PbCdSnS$_{3}$ (P3m1, trigonal); PBEsol (remark: without LO-TO splitting); highest phonon wavenumber at q = 0 (without LO–TO splitting): 242 1/cm
RbAuC$_{2}$(110) slab (P4/mmm, tetragonal), 12.6 Å thick film; mBEEF; CBM depth below vacuum: 2.67 eV
SrLaCo (Cmcm), (100) surface, 3.9 Å film; PBEsol (remark: doubtful: a label or description may not fit the structure that was computed); average nearest-neighbor distance ⟨d$_{NN}$⟩: 2.484 Å; extent of the slab's atomic coordinates along the surface normal: 5.803 Å; minimum atomic pair distance r$_{min}$: 2.180 Å
SnGe$_{5}$ (P6$_{3}$mc, hexagonal), P incorporated on the Ge sublattice (site 4 of 5), 1 of 40 replaced; HSE06 (remark: doubtful: it includes the strain energy of another functional's geometry); ΔE$_{sub}$: 0.53 eV
HfTa7C8 (P2/m), neutral Hf-on-Ta antisite (site 2 of 5), 32-atom cell, from the pure elements; HSE06 (remark: doubtful: it includes the strain energy of another functional's geometry); E$_{form}$: -0.84 eV
Pb4SSe2Te (P4/mmm), (110) surface, 9.2 Å film; PBEsol; IP: 4.26 eV
Mg$_{3}$MoN$_{3}$ (Cmcm, orthorhombic); PBEsol+DMFT; largest lasting magnetic moment of any d shell in the paramagnetic regime: 0.067 μB; largest unscreened (instantaneous) d-shell local moment: 1.686 μB; mass enhancement m*/m: 1.107
RbTaSBr$_{4}$ (C2, monoclinic), neutral Br antisite on the S site, periodic cell with 28 atoms; r2SCAN; total spin magnetic moment of the cell: 1 μB; largest on-site spin moment: 0.447 μB
ordered Hf$_{0.25}$Ti$_{0.75}$Se$_{2}$ (P-3m1, trigonal); LDA (remark: doubtful: it includes the strain energy of another functional's geometry); ΔE$_{mix}$ vs. P-3m1 HfSe$_{2}$ and P-3m1 TiSe$_{2}$: 14.05 meV atom⁻¹
RbHgBr$_{3}$ (C2/m, monoclinic); r2SCAN; directionally averaged hole effective mass (harmonic mean): 1.111 mₑ
BaIr$_{2}$GaSn(100) slab (P4/nmm, tetragonal), 8.9 Å thick film; vdW-DF3-opt1; density of states within about 0.2 eV of the Fermi energy: 0.514 states/eV per atom
CuO (I4/m), (100) surface, 10.3 Å film; SevenNet-l3i5 (machine-learned potential); E$_{surf}$: 0.38 J m-2
Ni$_{3}$Cu (Imm2, orthorhombic); PBEsol+DMFT; computed band gap: 0.00 eV
InGa$_{5}$N$_{2}$As$_{4}$ (Pm, monoclinic), Bi incorporated on the As sublattice (site 3 of 4), 1 of 8 replaced; HSE06; computed HOMO-LUMO energy gap ΔE$_{HL}$: 0.081 eV
Ga$_{4}$NPAs$_{2}$ (P-4m2, tetragonal), Ge incorporated on the As sublattice, 1 of 8 replaced; HSE06; computed HOMO-LUMO energy gap ΔE$_{HL}$: 0.000 eV
Fe$_{4}$Co$_{5}$(100) slab (I4/mmm, tetragonal), 8.4 Å thick film; PBEsol; E$_{surf}$: 2.89 J m-2